Calculated properties

[r²SCAN+rVV10] free-standing (-111) slab of monoclinic (P21/c) HfO2 with 6 cation layers, adsorbate-free, 2 Sc substituted for Hf and 1 O removed per 44 Å² cell, Sc at the film center (remark: not checked against measurements): average effective coordination number (ECN) of scandium atoms = 5.8, average length of the bonds formed by scandium = 2.108 angstrom, average Bader charge of Sc = 2.09 e, distance between the two closest Sc atoms = 4.26 angstrom, separation of the closest Sc–V_O pair = 2.23 angstrom, average change in the vectors between bonded atoms far from any dopant = 0.04 angstrom